Within HSE06-D3(BJ)//r²SCAN+rVV10, the etch step (*Ge)2(*GeF)GeF + Cl2(g) → (*Ge)2GeClF + *GeClF (Cl2 breaking the Ge-Ge dimer bond) on Ge(100)-(2×1), with one F on each dimer atom (1.28 nm² cell) (remark: not checked against measurements) is found to have an adsorption energy E$_{ads}$ before reaction (negative = exothermic) of -0.21 eV and a product energy relative to the separated reactants of -3.30 eV.

Within HSE06-D3(BJ)//r²SCAN+rVV10 with a CCSD(T) cluster correction, the reaction O-SiH2(NHtBu)* + H2O2 → O-SiH(NHtBu)(OH)* + H2O (oxidant's insertion; following O-H* + SiH2(NHtBu)2 → O-SiH2(NHtBu)* + tBuNH2; the grafted Si is bonded to one O of the surface) on α-cristobalite SiO2(101) with 4.9 single silanols per nm² (1.63 nm² cell) (remark: not checked against measurements) is found to have an adsorption energy E$_{ads}$ of the reactant (negative = exothermic) of -0.73 eV, a reaction energy with reactants and products at infinite separation of -4.84 eV, a reaction energy ΔE$_r$ before product desorption, referenced to the separated reactants of -5.56 eV and a ΔE$_{des}$ (gaseous product) of 0.72 eV.